formula; space group; system; method; remark; result
Ti; P6₃/mmc, hexagonal; Sc substituting for Ti at the I2 intrinsic stacking fault on (0001); r2SCAN; this method missed its lab check; change in fault energy per 1% of sites, estimated for a dilute random solid solution 4.7 mJ/m²
Os; P6₃/mmc, hexagonal; Ag substituting for Os at the I2 intrinsic stacking fault on (0001); r2SCAN; "this method missed its lab check; the reference site may not be converged"; change in fault energy per 1% of sites, estimated for a dilute random solid solution -39.7 mJ/m²
Al; Fm3̄m, cubic; antimony on an aluminum site at a coherent twin boundary (CTB) on (111); r2SCAN (VASP); this method missed its lab check; change in fault energy per 1% of sites, estimated for a dilute random solid solution -3.7 mJ/m²
Cu; Fm3̄m, cubic; gold on a copper site at a coherent twin boundary (CTB) on (111); r2SCAN; this method missed its lab check; change in fault energy per 1% of sites, estimated for a dilute random solid solution -0.2 mJ/m²
Rh; Fm3̄m, cubic; substitutional Y on the Rh site at the (111) intrinsic stacking fault; r2SCAN; this method missed its lab check; change in fault energy per 1% of sites, estimated for a dilute random solid solution -21.1 mJ/m²
Ru; P63/mmc; Cr on Ru's site at the I1 stacking fault on (0001); r2SCAN; this method missed its lab check; change in fault energy per 1% of sites, estimated for a dilute random solid solution -4.5 mJ/m²
Ir; Fm3̄m, cubic; silver on an iridium site at a coherent twin boundary (CTB) on (111); r2SCAN; this method missed its lab check; change in fault energy per 1% of sites, estimated for a dilute random solid solution -3.7 mJ/m²
Re; P63/mmc; Ca on Re's site at the I2 stacking fault on (0001); r2SCAN; this method missed its lab check; change in fault energy per 1% of sites, estimated for a dilute random solid solution -67.5 mJ/m²
Ag; Fm-3m; W on Ag's site at the intrinsic stacking fault on (111); r2SCAN; this method missed its lab check; change in fault energy per 1% of sites, estimated for a dilute random solid solution 2.6 mJ/m²
Au; Fm3̄m, cubic; substitutional Sb on the Au site at the (111) intrinsic stacking fault; r2SCAN (VASP); this method missed its lab check; change in fault energy per 1% of sites, estimated for a dilute random solid solution -5.4 mJ/m²
Zr; P6₃/mmc, hexagonal; As substituting for Zr at the I2 intrinsic stacking fault on (0001); r2SCAN; this method missed its lab check; change in fault energy per 1% of sites, estimated for a dilute random solid solution -26.4 mJ/m²
Pt; Fm3̄m, cubic; substitutional S on the Pt site at the (111) intrinsic stacking fault; r2SCAN; "this method missed its lab check; a lower structure may be missing; may be too low, as whole planes slid"; change in fault energy per 1% of sites, estimated for a dilute random solid solution -89.6 mJ/m²
GaAs; F4̄3m, cubic; substitutional Sb on the As site at the (111) intrinsic stacking fault, charge state 0; r2SCAN (VASP); "not checked against measurements; no larger than its uncertainty"; change in the fault energy per 1% of sites (of the As sites, estimated for a dilute random solution) -0.1 mJ/m²
InAs; F4̄3m, cubic; substitutional B on the In site at the (111) intrinsic stacking fault, charge state 0; r2SCAN (VASP); "not checked against measurements; no larger than its uncertainty"; change in the fault energy per 1% of sites (of the In sites, estimated for a dilute random solution) 0.0 mJ/m²